Computed values

- Σ17 (223)[1-10] symmetric tilt grain boundary in fluorite CoSi2: r²SCAN (remark: may include another fault beside the boundary; a lower structure may exist; may depend on the cell's size; the boundary is a wide layer) shortest cobalt-cobalt distance 2.38 angstrom, d<sub>min</sub>(Co-Si) 2.20 angstrom, shortest silicon-silicon distance 2.30 angstrom